First-principles data

The (310) surface of B2O3 [Cmc21] was studied in DFT-r2SCAN, where its surface energy γ equals 0.70 J/m². As measured, B2O3 (phase not stated) has a mean surface energy of 0.096 J/m² (solid).